Calculated properties

[r²SCAN+rVV10//rev-vdW-DF2] CH4(ads) → CH3(ads) + H(ads) on the Mo(321) surface (remark: the same calculation in rev-vdW-DF2 missed its lab check): activation barrier from the adsorbed reactant = 0.49 eV, energy of the transition state relative to the gas-phase reactant = 0.16 eV
[optB88-vdW//rev-vdW-DF2] MoO(NH3)Cl2* → MoO(NH2)Cl2* + H* on the Mo/N-terminated β-Mo2N(001) surface (remark: the same calculation in rev-vdW-DF2 missed its lab check): activation barrier from the adsorbed reactant = 0.76 eV
[r²SCAN+rVV10//rev-vdW-DF2] surface reaction CH3CN_ads → CH2CN_ads + H_ads on CoAl(110), Al/Co termination (remark: the same calculation in rev-vdW-DF2 missed its lab check; the slab's lower magnetic state isn't used): activation barrier from the adsorbed reactant = 1.51 eV, energy of the transition state relative to the gas-phase reactant = -1.01 eV
[RPBE//rev-vdW-DF2] the reaction COOH* → CO* + OH* on Ru(10-11): activation barrier from the adsorbed reactant = 0.36 eV
[rev-vdW-DF2] elementary step SiH2I* → SiHI* + H* on the Si-terminated (210) surface of TiSi (cell with b < c < a) (remark: this method missed its lab check): activation barrier from the adsorbed reactant = 0.41 eV
[optB88-vdW//rev-vdW-DF2] AlH3Cl(ads) → AlH2Cl(ads) + H(ads) on the W(110) surface (remark: the same calculation in rev-vdW-DF2 missed its lab check): activation barrier from the adsorbed reactant = 0.06 eV
[RPBE//rev-vdW-DF2] elementary step CH2CHC* + * → CHCHC* + H* on NiSi2(111) with Si termination: activation barrier from the adsorbed reactant = 1.48 eV
[RPBE//rev-vdW-DF2] SiF2I2(a) → SiFI2(a) + F(a) on the Si-terminated (112) face of the tetragonal polymorph of WSi2 (remark: a lower path, on which other bonds change too, may exist; the reactant is unbound in this method, so this means little): activation barrier from the adsorbed reactant = 1.11 eV
[r²SCAN+rVV10//rev-vdW-DF2] reaction HCl* → Cl* + H* on Si-terminated tetragonal MoSi2(112) precovered with 4.8 Si per nm², supercell area of 1.24 nm² (remark: the same calculation in rev-vdW-DF2 missed its lab check on clean surfaces' barriers): activation barrier from the adsorbed reactant = 0.17 eV, energy of the transition state relative to the gas-phase reactant = -0.19 eV, energy of the transition state less that on the clean surface, both relative to the gas = -0.14 eV
[RPBE//rev-vdW-DF2] the reaction CH3C(CH3)NCHC* → CH3C(CH2)NCHC* + H* on Si-terminated CoSi2(111): activation barrier from the adsorbed reactant = 0.94 eV
[r²SCAN+rVV10//rev-vdW-DF2] the reaction SiHF3* → SiHF2* + F* on Si/Ti-terminated C54-TiSi2(131) (axes a < b < c) (remark: the same calculation in rev-vdW-DF2 missed its lab check; the barrier may be too low, as DFT didn't follow the whole path): activation barrier from the adsorbed reactant = 0.07 eV, energy of the transition state relative to the gas-phase reactant = -1.30 eV
[optB88-vdW//rev-vdW-DF2] the reaction Al(C2H5)3F* → Al(C2H5)3* + F* on Al-terminated Al3Ti(110) (remark: the same calculation in rev-vdW-DF2 missed its lab check; only an estimate, as no saddle converged; a reactant or product has no intact minimum): activation barrier from the adsorbed reactant = 0.80 eV
[r²SCAN+rVV10//rev-vdW-DF2] reaction AlH* → Al* + H* on the Al/Ir-terminated IrAl(110) surface (remark: the same calculation in rev-vdW-DF2 missed its lab check; an earlier saddle may be higher; only an estimate, as no saddle converged): activation barrier from the adsorbed reactant = 0.36 eV
[rev-vdW-DF2] the reaction ring-C5* → CCCCC* on Rh(111), ring-C5: a ring of bare carbon atoms (remark: this method missed its lab check): activation barrier from the adsorbed reactant = 0.28 eV
[rev-vdW-DF2] CH2CHCCH(ads) → CH2CHCC(ads) + H(ads) on the Cu(111) surface (remark: this method missed its lab check): activation barrier from the adsorbed reactant = 1.51 eV, energy of the transition state relative to the gas-phase reactant = 0.08 eV
[r²SCAN+rVV10//rev-vdW-DF2] SiF2CH3(ads) → CH3(ads) + SiF2(ads) on Ir(111) (remark: the same calculation in rev-vdW-DF2 missed its lab check): activation barrier from the adsorbed reactant = 0.32 eV